Computed values

Within r2SCAN+rVV10, a top Ni atom (originally bonded to 5 Cl) carrying 1 CO on NiCl2 (10-14) (1.44 nm² supercell) is found to have a Bader atomic charge of Ni of 1.12 e, a Σq_Bader over the ligands of 0.02 e, a displacement of the Ni atom toward the vacuum of 0.23 angstrom, a shortest surface bond of the Ni atom of 2.36 angstrom and a CN of Ni to the surface (remaining bonds, excluding ligands) of 5.